{"compound": "second intermediate in the aqueous cleavage of the Si-N bond of Si(NH2)(OH)2-NHSiH3 (a cluster model of silicon nitride) by HF with HCl", "system": "3 further explicit waters, etchant at 1 mol/L, its parts already together, associative path; at this point: adduct", "method": "B3LYP-D4/C-PCM", "internuclear distance of the scissile Si–N bond to the leaving group [Å]": 1.955, "interatomic distance between Si and F in the new bond [Å]": 1.648, "∠(new bond, bond to LG) [degrees]": 86}
{"compound": "amorphous mixed oxide of indium, gallium and zinc in the atomic proportions 1:4:1", "system": "O atom (bonded to 1 In and 2 Ga at 1.82 to 2.17 Å), pristine, quenched model 3", "method": "r²SCAN with semicore states", "remark": "such values missed their lab check; a learned potential made the glass", "¹⁷O quadrupolar coupling constant C_Q [MHz]": 4.35}
{"compound": "the reaction Ta((CH3)3CNH2)(NH)* → Ta(NH)* + (CH3)3CNH2* on N-terminated ε-TaN(10-11)", "method": "r²SCAN+rVV10//rev-vdW-DF2", "remark": "the same calculation in rev-vdW-DF2 missed its lab check", "Ea from the adsorbed reactant [eV]": 1.32}
{"compound": "MoN", "space_group": "Pnma, #62", "system": "hafnium diffusion by exchange with a vacancy, on the Mo site, paired with a V_Mo, axes b < c < a", "method": "DFT (r2SCAN)", "remark": "a structure wasn't relaxed in its final electronic state", "net atomic charge of Hf from Bader analysis, lowest-energy state [e]": 2.22, "magnetic moment of the hafnium atom in the minimum-energy configuration [μ_B]": 0, "relaxation volume in the lowest-energy state [Å3]": -1.5, "shortest Hf-N distance in the lowest-energy state [Å]": 2.14}
{"compound": "amorphous mixed oxide of indium, gallium and zinc in the atomic proportions 2:3:1", "system": "Ga atom (bonded to 5 O; 3.34 Å from the defect) at interstitial H (charge -1; as a hydroxyl; nearest metals Zn at 2.2 Å, In at 2.4 Å, In at 2.6 Å, In at 2.8 Å and Ga at 3.3 Å)", "method": "LAK on r²SCAN geometries", "remark": "such values missed their lab check; a learned potential made the glass; metals trap two of the electrons, and in HSE06 such forms are almost never as stable as charge +1", "⁷¹Ga QCC (C_Q) [MHz]": -17.0}
{"compound": "Pmc21 MgZnO₂ doped with 1.3×10^21 cm^-3 W on Mg sites (6.25% substitution)", "system": "ordered alloy, neutral dopants (periodic supercell), pristine r2SCAN lattice, site symmetry Cs, spin-orbit coupling excluded", "method": "DFT (r2SCAN)", "remark": "not checked against measurements; another form is close in energy, and other methods may prefer it; one dopant per cell can't show mixed charge states", "host-band free-carrier density normalised to the dopant density": 0.00}
{"compound": "N on O's site in amorphous Ga-Zn oxide (Ga:Zn = 2:1)", "system": "at an O site originally bonded to Ga at 1.82 Å, Ga at 1.95 Å, Zn at 1.98 Å", "method": "hybrid DFT (HSE06)", "remark": "a learned potential made the glass; not checked against measurements, and a related check on crystals missed; a single hole may be bound too weakly; one site in one model", "effective U parameter (correlation energy) [eV]": 0.18}
{"compound": "AgCl (100) surface", "system": "reaction Ag(TMEDA)* + Cl* → Ag vacancy + AgCl(TMEDA)(g) (TMEDA = tetramethylethylenediamine) at a top Ag atom (originally bonded to 4 Cl), 1.81 nm² surface cell", "method": "ωB97M-V//r²SCAN+rVV10", "remark": "not checked against measurements; the whole slab distorted, so it may not be the real surface", "E_des(etch product) [eV]": 3.00}
{"compound": "product complex of the gas-phase protolysis TaCp(CO)4 + HCl → TaCl(CO)4 + CpH", "system": "in the singlet electronic state", "method": "ωB97X-D3(BJ)", "r_H–C (bond formed during the reaction) [Å]": 1.10, "H–C Mayer BO (bond made in the reaction)": 0.96}
{"compound": "aqueous-phase hydrolytic cleavage of the Si–F bond of Si(OH)₃-F with H₃O⁺ as the acid", "system": "microsolvated with 1 extra H2O, 1 mol·L⁻¹ etchant, associative (via adduct)", "method": "ωB97M-V/C-PCM//B3LYP-D4", "remark": "this method missed its lab check; the change with temperature is unreliable; with so few waters the barrier may be far off", "decadic logarithm of the Eyring–Polanyi rate per bond in s⁻¹ at 80 °C with etchant at 1 mol dm⁻³": -4.2, "decadic logarithm of the Eyring–Polanyi rate per bond in s⁻¹ at 160 °C with etchant at 1 mol dm⁻³": -2.4}
{"compound": "lone rhenium atom on a free-standing one-layer 1T-TiS₂ membrane with two S vacancies, one in each face and as near each other as possible", "method": "RPBE on r²SCAN+rVV10 geometries", "remark": "the same calculation in r2SCAN+rVV10 missed its lab check; includes a lasting relaxation of the sheet; the empty opening is metastable", "ETS (through-sheet penetration, free atom = 0) [eV]": -3.42, "energy at the through-sheet saddle point with respect to an adatom on the defect-free sheet [eV]": 0.89}
{"compound": "the reactant complex of the gas-phase protolysis In(CH3)(OH)2 + H2O → In(OH)3 + CH4", "system": "singlet", "method": "ωB97X-D3(BJ)", "r_H–C (bond formed during the reaction) [Å]": 4.09, "H–C Mayer BO (bond made in the reaction)": 0.00}
{"compound": "reaction HCOOH* → HCO* + OH* on Ir(211) precovered with 1.6 (MeCp) per nm²", "system": "surface cell area 1.82 nm²", "method": "harmonic transition-state theory on r²SCAN+rVV10//rev-vdW-DF2", "remark": "the same calculation in rev-vdW-DF2 missed its lab check on clean surfaces' barriers", "log10 of the forward rate coefficient in s⁻¹ at 200 °C": 7.6, "log10 of the forward rate coefficient in s⁻¹ at 300 °C": 8.4, "log10 of the forward rate coefficient in s⁻¹ at 400 °C": 8.9, "log10 kb (s⁻¹ per site, unit coverages) at 300 °C": -0.3}
{"compound": "CH3O adsorbed on Ru(0001) precovered with 1.3 cod per nm²", "system": "1.59 nm² cell, cod: 1,5-cyclooctadiene", "method": "rev-vdW-DF2", "remark": "this method missed its lab check on clean surfaces; the clean surface's cell may differ in width", "adsorption energy penalty vs. the clean surface (positive = weaker binding) [eV]": 0.13}
{"compound": "monoclinic HfO2", "space_group": "P21/c", "system": "Br on O's site, charge +2, spin 1/2, on the O site with 3 Hf at a mean 2.08 Å, about C1 symmetry, nucleus: O with 3 Hf at 2.04 to 2.15 Å, 2.64 Å from the atom with the most spin", "method": "hybrid DFT (HSE06)", "remark": "this charge is never the stable one", "¹⁷O isotropic hyperfine coupling constant [MHz]": -7.60, "¹⁷O anisotropic HFCC A_aniso (A∥ = A_iso + 2A_aniso) [MHz]": -6.12, "¹⁷O quadrupolar coupling constant CQ [MHz]": -0.91, "EFG asymmetry parameter η": 0.32, "Voronoi spin population of the atom [electrons]": 0.034, "atomic s spin population ρs (PAW sphere) [electrons]": 0.001}
{"compound": "RuSi", "space_group": "Pm-3m, #221", "system": "silver diffusion by exchange with a vacancy, Si-site substitutional–vacancy pair, vacancy also on the Si site", "method": "PBEsol on r²SCAN geometries", "remark": "not checked against measurements; may not be converged with the cell's size", "vacancy–solute binding energy, positive for attraction [eV]": -0.25}